Q: What does RPBE//rev-vdW-DF2 give for the reaction Ta(CH3O)5(g) + Si2Cl6(g) → TaSi2(s) + 5 CO(g) + 9/2 H2(g) + 6 HCl(g) (remark: this method missed its lab check, putting depositions too far uphill)?
A: The electronic reaction energy is 13.00 eV, the reaction free energy with each gas at 1 bar (200 °C) is 2.54 eV, the reaction free energy with each gas at 1 bar (300 °C) is 0.75 eV and the reaction free energy with each gas at 1 bar (400 °C) is -1.04 eV.

Task: estimate the harmonic transition-state theory on rev-vdW-DF2 result for the reaction CH2C(C)OH* → CHC(C)OH* + H* on Cu(111) (remark: this method missed its lab check on barriers).
Answer: log10 of the forward rate constant in s⁻¹ (200 °C) -0.9, log10 of the forward rate constant in s⁻¹ (300 °C) 1.4, log10 of the forward rate constant in s⁻¹ (400 °C) 3.1 and log10 of the backward rate constant in s⁻¹ (300 °C, per site at unit coverages) 7.5

Task: estimate the r2SCAN ΔSCF result for an O atom (of a hydroxyl; neighbours Ga at 1.87 Å (which has 4 O), Zn at 1.98 Å (4 O); H at 0.987 Å; 0.99 Å from the defect) at interstitial H (charge +1; as a hydroxyl; nearest metals Zn at 2.4 Å, Ga at 2.4 Å, In at 2.4 Å, Ga at 2.8 Å and In at 2.8 Å) in amorphous In-Ga-Zn-O (In:Ga:Zn = 1:2:1) (remark: a learned potential made the glass; without the cell's charged background, about 0.2 eV higher per unit of positive charge).
Answer: core-level O 1s binding-energy shift (relative to its element's mean in the defect-free film) 1.41 eV

Q: What does r2SCAN+rVV10 on r2SCAN geometries give for one Mo interstitial in organosilicate glass (SiCOH) with one CH3 per Si (net charge +1, Fermi energy at midgap, cell average over ground-state sites) (remark: not checked against measurements; the glass is a bond-switching model)?
A: The solution energy (against bulk Mo) is 4.55 eV and the solution energy (against a free Mo atom) is -1.43 eV.

Task: estimate the scalar-relativistic LDA result for the isolated neutral F–Zr diatomic system (lowest state found, referenced to the free atoms) (remark: not checked against measurements).
Answer: interaction energy (1.6 Å apart) -6.607 eV

Q: What does GGA-PBEsol give for polar orthorhombic (Pca21) HfO<sub>2</sub> with Ti on 6.25% of the cation sites (in-plane lattice fixed to the polar phase's (001) plane at -2% biaxial strain, most stable orientation of this phase, one Hf<sub>30</sub>Ti<sub>2</sub>O<sub>64</sub> special quasirandom structure) (remark: not checked against measurements)?
A: The energy relative to the polar Pca21 film is -20.6 meV per formula unit.

Task: estimate the r2SCAN with spin–orbit coupling result for SrIr<sub>2</sub>B<sub>2</sub> in Fddd (r2SCAN-optimized geometry with lattice parameters a < b < c).
Answer: product ρλ of resistivity and mean free path (constant mean free path, along a) 48.0 ×10⁻¹⁶ Ω m², product ρλ of resistivity and mean free path (constant mean free path, along b) 27.9 ×10⁻¹⁶ Ω m², product ρλ of resistivity and mean free path (constant mean free path, along c) 73.3 ×10⁻¹⁶ Ω m² and product ρλ of resistivity and mean free path (constant mean free path, from the conductivity's mean over directions) 42.6 ×10⁻¹⁶ Ω m²

Task: estimate the r2SCAN-D4//ωB97X-D3(BJ) result for the gas-phase reaction HCl + SiH(OSiH3)3 → H2 + SiCl(OSiH3)3 (second reactant: a molecular model of a hydride; surface modeled: silica) (remark: not checked against measurements).
Answer: reaction enthalpy at 298 K -100.3 kJ/mol

Task: estimate the r²SCAN result for Sn segregated at the Σ5 (210)[001] symmetric tilt grain boundary in fcc Rh (solute replacing Rh at 1.8 Å from the GB plane, coverage of 1 atom per 0.81 nm²) (remark: this method missed its lab check).
Answer: segregation energy from a substitutional site in bulk Rh (negative if bound) -0.44 eV

Task: estimate the PBE0-D3(BJ)/SMD//B3LYP-D4 result for F⁻-assisted hydrolysis of the Ge–Si bond in GeH<sub>2</sub>(SiH<sub>3</sub>)-SiH<sub>3</sub> (SiGe cluster model) in aqueous solution (microsolvated by 3 additional H2O, c(etchant) = 1 mol/L, direct path without an adduct) (remark: this method missed its lab check; rough, as its top isn't a saddle; ωB97M-V's barriers for Ge and SiGe are far above those from measured etch rates).
Answer: Gibbs energy barrier at 25 °C (largest rise from the reactants or any minimum reached first) 173.8 kJ/mol and log10 of the Eyring rate per bond in s⁻¹ (25 °C, 1 mol/L of etchant) -17.7

Q: What does RPBE//rev-vdW-DF2 give for the surface reaction Ti(NH<sub>2</sub>)Br<sub>2</sub>(ads) → Ti(HBr)(NH)Br(ads) on TiN(100) with N/Ti termination (remark: this method puts whole depositions too far uphill)?
A: The reaction energy (each species adsorbed separately) is 2.25 eV.

Q: What does RPBE//r2SCAN+rVV10 give for the reaction O-Hf(NEtMe)3* → O-HfH(NEtMe)2* + MeN=CHMe (β-hydride elimination; following O-H* + Hf(NEtMe)4 → O-Hf(NEtMe)3* + HNEtMe; the grafted Hf is bonded to two O of the surface) on m-HfO<sub>2</sub>(-111) surface with mixed hydroxylation, 2.3 bridging and 2.3 terminal OH per nm² (1.31 nm² surface cell) (remark: not checked against measurements)?
A: The activation barrier is 2.10 eV, the reverse barrier (from the adsorbed products) is 0.35 eV and the overall barrier (largest rise from any state to a later one, desorption included) is 2.10 eV.

Q: What does r²SCAN give for substitutional Zn on the Ga site at the Ga-core 90° Shockley partial in GaAs in F-43m (Burgers vector 1/6⟨112⟩, line along ⟨110⟩, glide plane (111), core structure: glide set, with the double-period reconstruction, one defect per 16.0 Å of line)?
A: The distance from Zn to its nearest atom (at the core, charge +1) is 2.36 Å, the Löwdin charge of Zn (at the core, charge +1) is 1.20 e, the distance of its best site from the core's centre (charge +1) is 3.4 Å and the excess Voronoi volume of its best site in the clean core (charge +1) is 3.8 %.

Q: What does r²SCAN give for Cu substituting for Si at the Σ5 (001) twist grain boundary in diamond-cubic Si (substituting for Si 1.9 Å from the boundary plane, charge 0, one solute atom per 1.48 nm²) (remark: not checked against measurements)?
A: The segregation energy from a substitutional site in bulk Si (negative if bound) is -1.09 eV.

Task: estimate the ωB97M-V//ωB97X-D3(BJ) result for gaseous InMe2(OMe) (name: methoxodimethylindium).
Answer: In 5p share of the extra electron's orbital in the relaxed anion 43 %, In 5s share of the extra electron's orbital in the relaxed anion 23 %, C 2p share of the extra electron's orbital in the relaxed anion 11 %, O 2p share of the extra electron's orbital in the relaxed anion 5 %, H 1s share of the extra electron's orbital in the relaxed anion 5 % and share of the extra electron's orbital in the relaxed anion that lies outside the free atoms' occupied shells 9 %

Task: estimate the GGA-PBEsol result for Sb incorporated on the Mg sublattice in MgO in Fm-3m (charge state +3).
Answer: distance from Sb to O (the 6 nearest O) 2.00 Å and stretching force constant between Sb and O (the 6 nearest O) 11.1 eV/Å²

Task: estimate the ωB97M-V//r2SCAN+rVV10 result for the reaction N-H* + Ru(EtCp)2 → N-Ru(EtCp)* + EtCpH (Ru(EtCp)2 = bis(ethylcyclopentadienyl)ruthenium) at a full inhibitor layer of butylamine (bound by BuNH2 → C4H11N*; 1.7 per nm²), less one molecule per cell, on amorphous Si3N4 with 4.3 NH2 and 4.3 NH per nm² (1.16 nm² cell) (remark: not checked against measurements; its edge-sharing tetrahedra may be unusually reactive; one patch of a glass that a learned potential made; the slab has a lower form).
Answer: reaction energy (from the separated reactants to the adsorbed products) 1.37 eV

Q: What does HSE06 ΔSCF on r2SCAN+rVV10 geometries give for a surface Zn atom (bonded to 3 O, and to Xe of the adsorbate; 1.9 Å below the adsorbate-free surface's top heavy atom) beside reacted XeF2 (split into Xe (on Zn) and 2 × F (on Ga)) on bare amorphous InGaZnO4 (coverage 0.86 per nm²) (remark: its lab check passed, but had no case like this; one small patch, and a learned potential made the glass; its calibration, in a metal, may not carry over; other products may be lower)?
A: The core-level Zn 2p3/2 binding energy (from the vacuum level of the adsorbate-free surface, calibrated to one measured line) is 1027.90 eV.

Task: estimate the LAK on r2SCAN geometries result for an In atom (neighbours O at 2.08, 2.10, 2.14, 2.27 and 2.32 Å; nearest metal In at 3.23 Å; 3.03 Å from the defect) at interstitial H (charge 0; as H on metal; nearest metals Zn at 1.7 Å, In at 2.1 Å, Zn at 2.4 Å, Zn at 2.9 Å and In at 3.0 Å) in amorphous In-Zn oxide (In:Zn = 1:1) (remark: a learned potential made the glass; the structure isn't a minimum in HSE06; this form is never the stable one in HSE06).
Answer: net s spin on the atom (in its PAW sphere) -0.002 electrons, net p spin on the atom (in its PAW sphere) -0.002 electrons and net d spin on the atom (in its PAW sphere) 0.000 electrons

Task: estimate the r2SCAN+rVV10 result for W on V(110) in pseudomorphic registry.
Answer: biaxial misfit strain (positive if stretched) (against its own bcc (110)) -5.9 %

Task: estimate the r2SCAN with spin–orbit coupling + Boltzmann transport result for HfCo2Si2 in I4/mmm (remark: the same calculation in r2SCAN missed its lab check).
Answer: electron mean free path at 295 K, as ρλ over the phonon-limited resistivity (along a) 9.31 nm, electron mean free path at 295 K, as ρλ over the phonon-limited resistivity (along c) 11.2 nm, current-weighted electron mean free path at 295 K (along a) 10.8 nm and current-weighted electron mean free path at 295 K (along c) 11.9 nm

Task: estimate the r2SCAN with HSE06 band edges result for interstitial F in GeSi3 in P-4m2 (an ordered alloy) (remark: a lower state may be missing; this method missed its lab check).
Answer: highest stable charge 1 e and lowest stable charge -1 e

Task: estimate the scalar-relativistic LDA result for an isolated pair of neutral Sc and Pd atoms (lowest electronic state found, head-on collision, by centre-of-mass energy) (remark: not checked against measurements).
Answer: distance of closest approach (at 1 eV) 1.594 Å, distance of closest approach (at 3 eV) 1.540 Å, distance of closest approach (at 10 eV) 1.420 Å, distance of closest approach (at 30 eV) 1.249 Å, distance of closest approach (at 100 eV) 1.017 Å and distance of closest approach (at 300 eV) 0.803 Å

Task: estimate the r²SCAN result for the F-N pair (F off-centre on a vacant Al site and interstitial N) in Al in Fm-3m (108-site supercell, 3.16 Å apart, sharing no host neighbours, F beside 3 Al, N beside 3 Al) (remark: not checked against measurements; may include binding to the vacancy beside F; the interaction reaches far, so further shells and periodic images may matter).
Answer: binding energy (positive if they attract) -0.601 eV

Task: estimate the r2SCAN+rVV10 result for a Ti interstitial in trigonal Te (remark: the spin is unsure; a lower state may be missing).
Answer: unpaired electrons (charge +3) 1 and unpaired electrons (charge +1) 1

Q: What does r²SCAN give for N migration by the interstitial mechanism in α-Al2O3 in R-3c (path: the lowest for long-range travel, charge +3) (remark: depends on the cell's size; not checked against measurements)?
A: The lowest principal value of the saddle's elastic dipole less the ground state's orientation average (positive if it expands the crystal) is -8.4 eV, the middle principal value of the saddle's elastic dipole less the ground state's orientation average (positive if it expands the crystal) is 8.8 eV and the highest principal value of the saddle's elastic dipole less the ground state's orientation average (positive if it expands the crystal) is 25.2 eV.

Task: estimate the r2SCAN molecular dynamics result for one impact of a neutral 30 eV Ar atom on graphite (0001) (normal impact on a slab at 0 K, aimed 0.1 Å off center in the widest gap between top atoms, with top C atoms 1.32 and 1.36 Å off the incident axis, signed depth from the topmost host atom, negative outward) (remark: one trajectory, not a mean).
Answer: kinetic energy of the projectile (at 64.2 fs) 2.61 eV, kinetic energy of the projectile (at 82.4 fs) 3.07 eV and kinetic energy of the projectile (at 98 fs) 3.21 eV

Q: What does PBEsol ΔSCF on r2SCAN+rVV10 geometries give for a C atom (in a molecule with no bond to the surface; bonded to H, 2 C and Ru; one of 5 alike) of intact adsorbed (2,4-dimethylpentadienyl)(ethylcyclopentadienyl)ruthenium on amorphous SiO2 with 4.1 OH per nm² (coverage 0.69 per nm²) (remark: not checked against measurements; one small patch, and a learned potential made the glass; the surface is metastable, as it has a lower form)?
A: The core-level C 1s binding-energy shift (relative to C bonded to H, 2 C and Ru in gaseous Ru(EtCp)(dmpd), 1.43, 1.43 and 2.22 Å from its heavy neighbours) is 0.05 eV.

Task: estimate the HSE06 on r2SCAN geometries result for an O atom (bonded to 4 In; 3.15 Å from the defect) at an O vacancy holding two H (charge 0; as two H on metals; the missing O was bonded to 4 In; nearest metals In at 2.0 Å, In at 2.1 Å, In at 2.9 Å, In at 3.2 Å and In at 3.6 Å) in amorphous In<sub>2</sub>O<sub>3</sub> (remark: such values missed their lab check; a learned potential made the glass; the structure isn't a minimum in HSE06).
Answer: quadrupole coupling C_Q of ¹⁷O -1.53 MHz

Q: What does RPBE give for off-center N on Ni's site in Ni2Al3 in P-3m1 (remark: not checked against measurements)?
A: The formation energy relative to that of N's most stable site (extreme Ni-rich limit, where a native defect costs no energy) is 0.07 eV, the formation energy relative to that of N's most stable site (extreme Al-rich limit, where a native defect costs no energy) is 0.00 eV and the formation energy relative to that of N's most stable site (chemical potentials midway between their two extremes) is 0.00 eV.

Q: What does r2SCAN ΔSCF on r2SCAN+rVV10 geometries give for a C atom (bonded to 2 H and C) of gaseous vinyltrimethylsilane (SiMe3(vinyl)) (isolated molecule)?
A: The core-level C 1s binding energy (from the vacuum level, calibrated to one measured line) is 290.19 eV, the core-level C 1s binding-energy shift (relative to C bonded to 4 H in gaseous CH4) is -0.65 eV, the initial-state part of the C 1s shift (relative to C bonded to 4 H in gaseous CH4) is 0.60 eV and the final-state (screening) part of the C 1s shift (relative to C bonded to 4 H in gaseous CH4) is -1.25 eV.

Q: What does r2SCAN+rVV10//rev-vdW-DF2 give for the reaction Ru(hfac)2* + H* → Ru(hfac)* + Hhfac* on Ru(0001) (Hhfac: hexafluoroacetylacetone (enol), hfac: hexafluoroacetylacetonate) (remark: this method puts whole depositions too far uphill)?
A: The reaction energy (each species adsorbed separately) is 0.96 eV.